Q: What does PET-OMAD-S (machine-learned potential) give for Ti6NbAl5 (P2/m)?
A: The volume is 16.1 Å³/atom.

Q: What does WC give for YPo (Fm3̄m, No. 225)?
A: The density of states within about 0.2 eV of the Fermi level is 0.645 states/eV per atom and the mean Fermi velocity is 7.135 10⁵ m/s.

Q: What does rev-vdW-DF2 give for scandium monosulfide (ScS) (P6₃/mmc, No. 194)?
A: The density of states within about 0.2 eV of the Fermi level is 0.596 states/eV per atom and the mean Fermi velocity is 3.993 10⁵ m/s.

Q: What does MACE-MPA-0 (machine-learned potential) give for HfZrZnCuSn₄ (Pmm2, No. 25) (remark: without LO-TO splitting)?
A: The highest zone-center phonon frequency is 183 cm-1.

Task: estimate the PET-OMAD-S (machine-learned potential) result for BaCaHg₂Bi₄ (Imma, No. 74) (remark: without LO-TO splitting).
Answer: highest zone-center phonon frequency 138 cm-1

Q: What does GGA-PBEsol give for CoZrF6 (I4/m)?
A: The density of states within about 0.2 eV of the Fermi level is 0.933 states/eV per atom, the spin polarisation near the Fermi level is -100 % and the largest spin moment on one atom is 2.698 μB.

Q: What does HSE give for Ni₃ZnO₇ (R3̄, No. 148) ((0001) plane strained biaxially by -1%)?
A: The volume is 10.0 Å³/atom.

Q: What does r2SCAN+rVV10 give for Nb₄CrMoB₄ (P4/m, No. 83)?
A: The volume is 11.8 Å³/atom.

Task: estimate the GFN1-xTB (tight binding) result for HfTi₇O₁₆ (P1, No. 1) (+2% strain along [001], no Poisson relaxation) (remark: doubtful).
Answer: mean electron effective mass 3.46 m_e

Q: What does r²SCAN give for Y₈C₂BiPb₃ (Amm2, No. 38) ((001) plane strained biaxially by +0.8%)?
A: The longest distance from Bi to its first shell of neighbours is 3.446 Å and the strain normal to the (001) plane is -0.309 %.

Task: estimate the HSE06+D3 result for C2H8Cl2N4Se2Zn (P-1).
Answer: density 2.307 g/cm³, mean distance to the nearest neighbour 1.335 Å, lattice constant a 7.153 Å, lattice constant b 7.331 Å, lattice constant c 12.09 Å and mean distance from the Se site to its first shell of neighbours 1.882 Å

Task: estimate the GGA-PBEsol result for Ta₅Ti₃ (Im3̄m, No. 229) (at the lattice parameters of Ta₅W₃) (remark: without LO-TO splitting).
Answer: highest zone-center phonon frequency 224 cm-1